Relaxed structures from a DFT study of interstitial Ni at the threading edge (a-type) dislocation in GaN (P63mc)

They can include metastable forms and reference structures, such as a clean host or a free molecule. Learned potentials proposed many of the starting structures, and made any amorphous part.

The defect in the dipole's cell (Ga340N340Ni, charge -2), relaxed in r2SCAN:
681
Lattice="27.1075 0 -0.0001 1.6682 27.6389 -0.0003 0 0 10.3674" pbc="T T T"
Ga 22.793 0.179 0.001
Ga 16.048 0.334 0
Ga 26.208 0.358 0.005
Ga 2.513 0.548 0.006
Ga 12.651 0.541 0.001
Ga 5.908 0.706 0.005
Ga 9.267 0.707 0.003
Ga 17.813 2.942 -0.001
Ga 21.124 2.886 0
Ga 24.444 2.939 0.001
Ga 0.713 3.094 0.004
Ga 14.457 3.103 0
Ga 4.133 3.294 0.004
Ga 11.051 3.315 0.001
Ga 7.596 3.473 0.004
Ga 22.763 5.626 0
Ga 26.033 5.7 0
Ga 18.037 8.443 -0.001
Ga 21.158 8.383 0
Ga 24.29 8.408 0.002
Ga 27.4 8.521 0.004
Ga 14.954 8.581 -0.001
Ga 3.329 8.728 0.005
Ga 11.944 8.789 -0.001
Ga 22.707 11.165 -0.001
Ga 25.764 11.249 0.002
Ga 1.666 11.448 0.003
Ga 4.609 11.754 -0.001
Ga 27.218 14.171 0.001
Ga 3.077 14.446 0.002
Ga 6.109 14.616 0.003
Ga 9.178 14.636 0.001
Ga 1.528 17.161 0.002
Ga 4.565 17.337 0.005
Ga 7.644 17.409 0.004
Ga 10.725 17.376 0.001
Ga 2.957 20.053 0.006
Ga 6.07 20.153 0.006
Ga 9.201 20.173 0.003
Ga 25.009 22.488 0.007
Ga 28.262 22.707 0.002
Ga 4.385 22.847 0.005
Ga 7.613 22.915 0.003
Ga 10.833 22.901 0
Ga 22.766 25.013 0.003
Ga 19.316 25.181 0.008
Ga 26.278 25.258 0.005
Ga 2.579 25.456 0.005
Ga 5.932 25.597 0.004
Ga 9.244 25.643 0.002
N 21.32 19.554 1.818
N 20.5 22.476 1.842
N 18.034 8.45 1.949
N 21.159 8.385 1.949
N 14.945 8.595 1.948
N 3.336 8.746 1.945
N 11.931 8.812 1.938
N 6.162 9.154 1.898
N 9.117 9.198 1.891
N 19.645 11.202 1.938
N 22.707 11.169 1.939
N 16.614 11.347 1.94
N 25.76 11.257 1.943
N 1.657 11.465 1.944
N 13.623 11.554 1.939
N 4.588 11.78 1.93
N 10.691 11.832 1.926
N 7.634 11.927 1.924
N 21.187 13.944 1.921
N 24.218 13.977 1.929
N 18.182 14.095 1.928
N 27.206 14.187 1.94
N 15.202 14.312 1.935
N 3.062 14.465 1.94
N 12.226 14.532 1.935
N 6.1 14.63 1.938
N 9.18 14.65 1.937
N 22.709 16.665 1.903
N 19.729 16.815 1.913
N 25.673 16.886 1.927
N 16.768 17.07 1.923
N 1.525 17.178 1.943
N 4.561 17.35 1.945
N 13.773 17.264 1.935
N 7.642 17.417 1.945
N 10.726 17.387 1.942
N 24.117 19.529 1.904
N 18.404 19.816 1.906
N 27.02 19.884 1.94
N 15.39 19.993 1.928
N 2.965 20.061 1.949
N 12.315 20.119 1.943
N 9.199 20.176 1.949
N 17.279 22.635 1.949
N 14.049 22.8 1.95
N 19.439 0.153 1.968
N 22.794 0.153 1.972
N 16.034 0.328 1.966
N 26.211 0.324 1.969
N 2.513 0.516 1.969
N 12.644 0.519 1.966
N 5.907 0.686 1.973
N 9.261 0.691 1.972
N 17.813 2.928 1.965
N 21.126 2.874 1.964
N 24.445 2.917 1.967
N 0.716 3.064 1.968
N 14.45 3.086 1.965
N 4.133 3.262 1.972
N 11.046 3.287 1.971
N 7.593 3.466 1.985
N 19.516 5.63 1.959
N 22.765 5.618 1.96
N 16.253 5.721 1.961
N 26.038 5.687 1.963
N 2.26 5.844 1.968
N 12.938 5.892 1.965
N 5.678 6.116 1.979
N 9.526 6.168 1.977
N 24.293 8.41 1.951
N 27.405 8.528 1.951
N 6.072 20.156 1.951
N 24.983 22.482 1.967
N 28.249 22.694 1.959
N 4.382 22.836 1.959
N 7.611 22.906 1.958
N 10.83 22.894 1.955
N 22.789 24.986 1.982
N 19.264 25.217 1.97
N 26.287 25.222 1.97
N 2.584 25.425 1.965
N 15.88 25.401 1.956
N 5.932 25.576 1.965
N 9.24 25.628 1.964
N 12.543 25.565 1.961
Ga 22.643 18.487 2.513
Ga 19.838 18.693 2.495
Ga 18.928 21.626 2.487
Ga 20.933 24.147 2.543
Ga 19.461 2 2.592
Ga 22.785 2.002 2.594
Ga 16.098 2.155 2.594
Ga 26.161 2.156 2.597
Ga 2.461 2.348 2.601
Ga 12.71 2.353 2.597
Ga 5.893 2.538 2.603
Ga 9.294 2.545 2.601
Ga 21.136 4.714 2.594
Ga 17.865 4.768 2.593
Ga 24.413 4.757 2.595
Ga 0.628 4.894 2.598
Ga 14.555 4.917 2.594
Ga 4.021 5.091 2.604
Ga 11.172 5.121 2.599
Ga 7.585 5.324 2.64
Ga 19.577 7.472 2.594
Ga 22.733 7.459 2.595
Ga 25.887 7.525 2.597
Ga 16.44 7.56 2.594
Ga 1.902 7.665 2.6
Ga 13.346 7.712 2.596
Ga 4.932 7.876 2.602
Ga 10.344 7.921 2.596
Ga 21.167 10.224 2.591
Ga 24.256 10.248 2.594
Ga 18.09 10.291 2.591
Ga 15.054 10.44 2.592
Ga 27.323 10.367 2.598
Ga 3.227 10.584 2.596
Ga 12.061 10.651 2.591
Ga 6.146 10.947 2.595
Ga 9.144 10.982 2.592
Ga 19.649 13.037 2.582
Ga 22.708 13.001 2.585
Ga 25.761 13.089 2.592
Ga 16.636 13.193 2.584
Ga 1.656 13.305 2.595
Ga 13.651 13.401 2.587
Ga 4.62 13.594 2.597
Ga 10.678 13.642 2.593
Ga 7.645 13.725 2.596
Ga 21.181 15.769 2.565
Ga 24.233 15.799 2.581
Ga 18.191 15.941 2.568
Ga 27.223 16.022 2.592
Ga 15.222 16.162 2.579
Ga 3.084 16.295 2.596
Ga 6.116 16.448 2.598
Ga 12.224 16.36 2.59
Ga 9.179 16.468 2.595
Ga 25.648 18.702 2.594
Ga 16.864 18.923 2.564
Ga 1.482 19.015 2.595
Ga 13.83 19.102 2.582
Ga 4.538 19.179 2.598
Ga 7.64 19.245 2.596
Ga 10.748 19.217 2.592
Ga 23.699 21.21 2.644
Ga 26.703 21.692 2.598
Ga 15.636 21.817 2.568
Ga 2.797 21.884 2.595
Ga 12.423 21.95 2.585
Ga 6.012 21.986 2.594
Ga 9.22 22.007 2.592
Ga 24.603 24.278 2.6
Ga 17.533 24.446 2.567
Ga 28.039 24.508 2.595
Ga 14.181 24.628 2.582
Ga 4.29 24.664 2.594
Ga 7.597 24.74 2.593
Ga 10.881 24.728 2.59
Ga 22.773 26.86 2.588
Ga 19.364 27.026 2.587
Ga 26.205 27.05 2.595
Ga 15.97 27.226 2.589
Ga 2.515 27.251 2.597
Ga 5.908 27.414 2.597
Ga 12.592 27.403 2.592
Ga 9.254 27.471 2.595
Ga 7.652 8.441 2.723
N 19.58 7.47 4.542
N 22.733 7.459 4.543
N 25.883 7.524 4.543
N 16.448 7.554 4.54
N 1.887 7.658 4.539
N 13.367 7.698 4.535
N 4.902 7.854 4.53
N 10.382 7.893 4.524
N 7.658 8.152 4.517
N 21.167 10.21 4.534
N 24.262 10.235 4.536
N 18.084 10.273 4.533
N 15.047 10.418 4.534
N 27.332 10.35 4.538
N 3.239 10.564 4.535
N 12.053 10.628 4.53
N 6.163 10.902 4.513
N 9.131 10.941 4.508
N 19.639 13.011 4.521
N 22.713 12.979 4.524
N 25.779 13.069 4.53
N 16.618 13.164 4.525
N 1.678 13.283 4.535
N 13.632 13.373 4.53
N 4.64 13.567 4.529
N 10.662 13.616 4.525
N 7.647 13.702 4.523
N 21.178 15.733 4.499
N 24.252 15.774 4.513
N 18.165 15.901 4.507
N 27.24 16.002 4.53
N 15.2 16.131 4.523
N 3.101 16.272 4.535
N 12.207 16.337 4.53
N 6.123 16.431 4.534
N 9.174 16.451 4.533
N 22.697 18.437 4.457
N 19.767 18.611 4.455
N 25.639 18.698 4.52
N 16.84 18.889 4.509
N 1.485 18.996 4.538
N 13.817 19.082 4.529
N 4.541 19.167 4.542
N 7.639 19.236 4.541
N 10.741 19.205 4.537
N 23.524 21.31 4.503
N 18.862 21.608 4.491
N 15.626 21.813 4.532
N 12.42 21.95 4.543
N 9.218 22.01 4.547
N 20.968 24.226 4.542
N 17.526 24.482 4.543
N 14.176 24.649 4.548
N 19.459 2.031 4.559
N 22.791 2.033 4.56
N 16.099 2.184 4.557
N 26.166 2.191 4.559
N 2.463 2.383 4.563
N 12.708 2.385 4.561
N 5.894 2.563 4.572
N 9.291 2.568 4.571
N 21.137 4.731 4.553
N 17.866 4.786 4.552
N 24.414 4.777 4.554
N 0.626 4.919 4.556
N 14.561 4.936 4.554
N 4.019 5.12 4.565
N 11.176 5.146 4.563
N 7.589 5.335 4.597
N 26.676 21.698 4.554
N 2.793 21.887 4.552
N 6.011 21.99 4.55
N 24.605 24.319 4.567
N 28.039 24.535 4.559
N 4.291 24.685 4.557
N 10.878 24.744 4.552
N 7.597 24.756 4.555
N 22.778 26.902 4.566
N 19.37 27.063 4.559
N 26.211 27.092 4.561
N 2.519 27.287 4.56
N 15.965 27.261 4.555
N 5.911 27.441 4.562
N 12.587 27.429 4.559
N 9.253 27.493 4.561
Ga 19.724 16.802 5.148
Ga 18.436 19.789 5.142
Ga 19.437 0.17 5.186
Ga 22.79 0.173 5.184
Ga 16.045 0.339 5.187
Ga 26.204 0.353 5.189
Ga 2.51 0.545 5.189
Ga 12.652 0.54 5.185
Ga 5.908 0.704 5.188
Ga 9.267 0.705 5.186
Ga 17.814 2.943 5.184
Ga 21.124 2.887 5.184
Ga 24.443 2.937 5.185
Ga 0.712 3.092 5.187
Ga 14.457 3.104 5.184
Ga 4.132 3.293 5.188
Ga 11.051 3.314 5.184
Ga 7.595 3.472 5.188
Ga 19.517 5.637 5.182
Ga 22.763 5.627 5.184
Ga 16.26 5.728 5.18
Ga 26.032 5.699 5.183
Ga 2.251 5.858 5.181
Ga 12.95 5.899 5.176
Ga 5.679 6.14 5.177
Ga 9.525 6.196 5.173
Ga 18.037 8.444 5.183
Ga 21.159 8.384 5.184
Ga 24.29 8.408 5.186
Ga 27.4 8.521 5.188
Ga 14.954 8.582 5.183
Ga 3.328 8.729 5.188
Ga 11.945 8.79 5.183
Ga 6.197 9.099 5.169
Ga 9.093 9.144 5.163
Ga 19.642 11.196 5.18
Ga 22.707 11.166 5.183
Ga 16.61 11.335 5.18
Ga 25.765 11.251 5.187
Ga 1.665 11.451 5.187
Ga 13.62 11.535 5.18
Ga 4.609 11.755 5.183
Ga 10.677 11.806 5.179
Ga 7.638 11.905 5.18
Ga 21.183 13.942 5.175
Ga 24.22 13.976 5.182
Ga 18.175 14.085 5.172
Ga 27.215 14.178 5.185
Ga 15.195 14.295 5.175
Ga 3.077 14.447 5.187
Ga 12.216 14.513 5.182
Ga 6.108 14.616 5.186
Ga 9.178 14.636 5.185
Ga 22.702 16.672 5.162
Ga 25.665 16.891 5.183
Ga 16.769 17.054 5.166
Ga 1.527 17.163 5.188
Ga 13.772 17.248 5.178
Ga 4.564 17.338 5.19
Ga 7.643 17.409 5.188
Ga 10.725 17.376 5.185
Ga 21.289 19.377 5.25
Ga 24.048 19.585 5.157
Ga 26.988 19.871 5.191
Ga 15.411 19.978 5.173
Ga 2.948 20.051 5.192
Ga 12.325 20.111 5.182
Ga 6.067 20.153 5.19
Ga 9.202 20.172 5.187
Ga 20.467 22.473 5.234
Ga 24.891 22.463 5.173
Ga 17.309 22.637 5.151
Ga 28.214 22.696 5.187
Ga 4.369 22.844 5.188
Ga 14.071 22.803 5.175
Ga 7.61 22.913 5.187
Ga 10.84 22.899 5.183
Ga 22.777 25.009 5.189
Ga 19.286 25.215 5.184
Ga 26.268 25.246 5.192
Ga 2.572 25.448 5.189
Ga 15.898 25.415 5.18
Ga 5.929 25.594 5.188
Ga 9.244 25.641 5.186
Ga 12.554 25.577 5.182
N 16.039 0.317 7.149
N 12.644 0.517 7.149
N 17.814 2.925 7.149
N 21.125 2.872 7.148
N 24.445 2.917 7.15
N 14.452 3.082 7.149
N 19.515 5.63 7.143
N 22.765 5.618 7.144
N 16.253 5.721 7.145
N 26.038 5.688 7.147
N 12.939 5.891 7.149
N 18.035 8.45 7.132
N 21.159 8.386 7.133
N 24.292 8.411 7.135
N 27.404 8.53 7.135
N 14.946 8.595 7.131
N 3.335 8.746 7.128
N 11.931 8.811 7.122
N 6.161 9.154 7.082
N 9.117 9.198 7.075
N 19.646 11.204 7.121
N 22.706 11.172 7.123
N 16.615 11.348 7.123
N 25.758 11.261 7.127
N 1.656 11.467 7.127
N 13.623 11.554 7.122
N 4.588 11.78 7.114
N 10.691 11.832 7.109
N 7.634 11.927 7.107
N 21.186 13.953 7.106
N 24.212 13.988 7.113
N 18.184 14.097 7.11
N 27.203 14.191 7.122
N 15.202 14.31 7.117
N 3.06 14.466 7.124
N 12.227 14.532 7.119
N 6.099 14.63 7.122
N 9.18 14.65 7.12
N 22.698 16.694 7.08
N 19.729 16.823 7.077
N 25.664 16.897 7.113
N 16.767 17.064 7.106
N 1.522 17.179 7.127
N 4.559 17.35 7.129
N 13.773 17.264 7.119
N 7.641 17.417 7.128
N 10.726 17.387 7.125
N 21.28 19.589 7.102
N 24.1 19.57 7.067
N 18.386 19.799 7.069
N 27.016 19.888 7.127
N 15.384 19.994 7.112
N 2.961 20.059 7.132
N 12.312 20.119 7.126
N 6.07 20.156 7.134
N 9.198 20.176 7.132
N 20.515 22.425 7.114
N 24.972 22.477 7.123
N 17.264 22.64 7.101
N 28.242 22.692 7.137
N 4.379 22.836 7.14
N 14.045 22.802 7.127
N 7.61 22.906 7.14
N 10.829 22.895 7.137
N 19.277 25.189 7.145
N 2.584 25.425 7.148
N 15.881 25.399 7.14
N 5.932 25.576 7.149
N 9.24 25.628 7.148
N 12.543 25.565 7.144
N 19.439 0.147 7.154
N 22.795 0.153 7.154
N 26.211 0.325 7.152
N 2.513 0.516 7.152
N 5.907 0.686 7.157
N 9.262 0.691 7.155
N 0.716 3.064 7.151
N 4.133 3.262 7.156
N 11.047 3.286 7.154
N 7.593 3.466 7.169
N 2.259 5.845 7.152
N 5.678 6.116 7.163
N 9.526 6.167 7.16
N 22.793 24.983 7.161
N 26.289 25.222 7.155
Ga 19.46 1.997 7.778
Ga 22.786 2.002 7.778
Ga 16.101 2.149 7.779
Ga 26.162 2.156 7.781
Ga 2.461 2.348 7.784
Ga 12.711 2.352 7.781
Ga 5.892 2.538 7.787
Ga 9.294 2.545 7.785
Ga 21.135 4.713 7.778
Ga 17.865 4.767 7.777
Ga 24.413 4.757 7.779
Ga 0.628 4.895 7.781
Ga 14.556 4.915 7.778
Ga 4.021 5.091 7.787
Ga 11.172 5.12 7.783
Ga 7.585 5.324 7.823
Ga 19.577 7.472 7.778
Ga 22.732 7.459 7.779
Ga 25.886 7.526 7.781
Ga 16.441 7.56 7.778
Ga 1.901 7.666 7.784
Ga 13.347 7.711 7.779
Ga 4.932 7.877 7.785
Ga 10.344 7.921 7.78
Ga 21.167 10.225 7.775
Ga 24.256 10.25 7.778
Ga 18.09 10.292 7.775
Ga 15.054 10.44 7.776
Ga 27.321 10.369 7.781
Ga 3.225 10.585 7.78
Ga 12.061 10.65 7.774
Ga 6.145 10.947 7.779
Ga 9.144 10.982 7.776
Ga 19.65 13.039 7.768
Ga 22.706 13.004 7.77
Ga 25.757 13.096 7.776
Ga 16.637 13.193 7.769
Ga 1.653 13.308 7.778
Ga 13.651 13.399 7.771
Ga 4.619 13.594 7.781
Ga 10.678 13.642 7.777
Ga 7.645 13.725 7.779
Ga 21.181 15.778 7.757
Ga 24.223 15.811 7.77
Ga 18.192 15.938 7.76
Ga 27.216 16.028 7.776
Ga 15.219 16.158 7.766
Ga 3.081 16.296 7.781
Ga 6.114 16.448 7.781
Ga 12.223 16.36 7.775
Ga 9.179 16.468 7.779
Ga 22.688 18.499 7.761
Ga 19.766 18.654 7.762
Ga 25.627 18.725 7.773
Ga 16.842 18.912 7.756
Ga 1.477 19.017 7.783
Ga 13.823 19.101 7.77
Ga 4.536 19.179 7.781
Ga 7.639 19.245 7.779
Ga 10.746 19.217 7.776
Ga 18.786 21.595 7.764
Ga 26.683 21.697 7.778
Ga 15.617 21.82 7.76
Ga 2.793 21.884 7.775
Ga 6.011 21.986 7.776
Ga 9.218 22.007 7.775
Ga 12.419 21.95 7.769
Ga 20.969 24.174 7.802
Ga 24.612 24.265 7.785
Ga 17.527 24.446 7.766
Ga 28.041 24.505 7.778
Ga 14.178 24.629 7.769
Ga 4.29 24.663 7.777
Ga 7.597 24.74 7.777
Ga 10.88 24.729 7.774
Ga 22.778 26.862 7.779
Ga 19.368 27.01 7.781
Ga 26.206 27.05 7.779
Ga 15.97 27.224 7.775
Ga 2.515 27.25 7.78
Ga 5.908 27.414 7.78
Ga 12.592 27.403 7.776
Ga 9.253 27.471 7.779
Ga 7.652 8.442 7.906
Ga 23.636 21.269 7.885
Ni 21.299 21.151 8.341
N 19.459 2.03 9.743
N 22.794 2.038 9.743
N 16.097 2.184 9.741
N 26.168 2.195 9.742
N 2.465 2.386 9.746
N 12.707 2.386 9.745
N 21.137 4.731 9.736
N 17.866 4.785 9.736
N 24.415 4.779 9.737
N 0.627 4.921 9.739
N 14.561 4.936 9.737
N 4.02 5.121 9.749
N 11.175 5.146 9.747
N 19.58 7.469 9.725
N 22.733 7.458 9.726
N 25.883 7.524 9.726
N 16.448 7.553 9.723
N 1.888 7.658 9.723
N 13.367 7.698 9.718
N 4.903 7.853 9.713
N 10.382 7.893 9.708
N 7.658 8.152 9.701
N 21.167 10.209 9.717
N 24.262 10.233 9.72
N 18.084 10.271 9.717
N 27.333 10.349 9.721
N 15.046 10.416 9.717
N 3.24 10.563 9.719
N 12.053 10.627 9.714
N 6.164 10.902 9.697
N 9.131 10.94 9.692
N 19.639 13.008 9.705
N 22.713 12.976 9.707
N 25.778 13.067 9.713
N 16.618 13.16 9.709
N 1.68 13.278 9.718
N 13.631 13.371 9.713
N 4.641 13.566 9.712
N 10.662 13.616 9.708
N 7.648 13.702 9.707
N 21.176 15.731 9.684
N 24.244 15.77 9.698
N 18.17 15.892 9.694
N 27.249 15.989 9.713
N 15.197 16.124 9.708
N 3.104 16.271 9.719
N 12.206 16.336 9.714
N 6.124 16.43 9.718
N 9.174 16.451 9.716
N 22.704 18.435 9.659
N 19.745 18.581 9.668
N 25.676 18.669 9.698
N 16.815 18.873 9.694
N 1.499 18.994 9.724
N 13.807 19.081 9.714
N 4.548 19.166 9.725
N 7.641 19.235 9.724
N 10.738 19.205 9.721
N 23.805 21.266 9.737
N 18.703 21.583 9.696
N 26.759 21.71 9.734
N 15.581 21.821 9.717
N 2.823 21.889 9.733
N 6.02 21.99 9.733
N 9.215 22.01 9.73
N 12.404 21.951 9.726
N 20.984 24.292 9.746
N 17.521 24.483 9.731
N 28.053 24.544 9.744
N 4.297 24.689 9.741
N 10.876 24.746 9.736
N 14.17 24.653 9.733
N 7.598 24.758 9.739
N 19.363 27.058 9.744
N 26.218 27.102 9.744
N 2.523 27.293 9.743
N 15.962 27.265 9.739
N 5.913 27.444 9.745
N 12.585 27.432 9.742
N 9.253 27.494 9.745
N 5.895 2.564 9.755
N 9.29 2.569 9.755
N 7.59 5.335 9.781
N 24.628 24.327 9.753
N 22.792 26.916 9.751
Ga 9.093 9.144 10.347
Ga 16.772 17.047 10.347
Ga 21.303 19.678 10.27
Ga 18.422 19.779 10.334
Ga 20.678 22.269 10.318
Ga 19.434 0.163 10.363
Ga 19.517 5.636 10.366
Ga 16.26 5.727 10.363
Ga 2.251 5.858 10.364
Ga 12.95 5.898 10.359
Ga 5.68 6.14 10.36
Ga 9.525 6.196 10.356
Ga 6.197 9.099 10.352
Ga 19.642 11.195 10.364
Ga 16.61 11.333 10.364
Ga 13.619 11.534 10.364
Ga 10.677 11.806 10.363
Ga 7.638 11.905 10.364
Ga 21.183 13.944 10.356
Ga 24.218 13.977 10.364
Ga 18.176 14.083 10.356
Ga 15.195 14.291 10.359
Ga 12.216 14.512 10.365
Ga 22.689 16.695 10.352
Ga 19.734 16.819 10.351
Ga 25.671 16.874 10.36
Ga 13.773 17.247 10.361
Ga 24.083 19.539 10.351
Ga 26.998 19.874 10.364
Ga 15.404 19.982 10.354
Ga 12.32 20.112 10.366
Ga 17.28 22.637 10.365
Ga 14.051 22.806 10.362
Ga 15.901 25.416 10.362
Ga 12.552 25.58 10.366
